First-principles data

According to HISS, Zr on Si's site near the interface of Hf0.5Zr0.5O2/SiO2 on Si(001) (within amorphous SiO2, 0.8 Å from interface 3 (second SiO2/Hf0.5Zr0.5O2 boundary), 4 O neighbours at the site) (remark: one site in one model; shallow levels aren't counted) has a stable charge across the gap of Si of 0.00 e.